Calculated properties

We ran PBE on wolframite-type scandium tantalate and found that its formation energy is -3.24 eV per atom. When CoNiB (Ima2) is calculated with PBEsol, the formation energy is -0.30 eV per atom.